First-principles data

## MoOCp adsorbed on Mo(110)
RPBE//rev-vdW-DF2 results
remark: the same calculation in rev-vdW-DF2 missed its lab check
formation energy referenced to solid Mo and gas-phase CH4, H2O and H2: 5.09 eV

## hydrogenated amorphous carbon (a-C:H) with 36% H (modelled as C96H54), one Ne atom, at one cell's bottleneck, in a ring of 27 C atoms, centred 1.46 Å from the nearest atom of the undisturbed glass, closest contact Ne to H 1.97 Å
PBE0-D3(BJ) on r²SCAN+rVV10 geometries results
remark: not checked against measurements; the glass is a bond-switching model
permeation energy barrier ΔE_perm (top of the easiest pathway through the glass, with the free gas as zero): 0.89 eV
migration energy Em (deepest site to the peak of the lowest-barrier path across the glass): 0.84 eV

## Ti-substituted wurtzite Zn0.67Mg0.33O (cation-site fraction 2.08%) with compensating cation vacancies (cation-site fraction 2.08%), stress-free, Zn30Mg16TiO48 SQS supercell, one configuration
HSE06 results
remark: not checked against measurements
static dielectric tensor component ε11 = ε22 at constant strain (3 ∥ c): 7.25
clamped static relative permittivity along the c axis: 8.54

## amorphous InGaZnO4 of low density (4.75 g/cm³), O atom (bonded to 1 In and 2 Zn at 1.88 to 2.01 Å), defect-free, quenched sample 2
r²SCAN results
remark: such values missed their lab check; a learned potential made the glass
electric quadrupole coupling constant C_Q of the O-17 nucleus: 5.12 MHz
electric field gradient asymmetry parameter: 0.47